First-principles data

[HSE06] Zn2Hg2SSeTe2 (Fmm2): volume = 28 A^3/atom
[r²SCAN] Ga4N2PAs (Pmm2) (remark: without LO-TO splitting): highest optical phonon frequency at Γ = 535 cm^-1
[HSE06] NaTbO2 (I41/amd), biaxially strained by +1% in the (001) plane: maximum site-projected spin moment = 5.883 μB
[LDA] SrAg2Se2 (P-3m1): min. optical phonon freq. at Γ (imag. as negative) = 50.34 cm^-1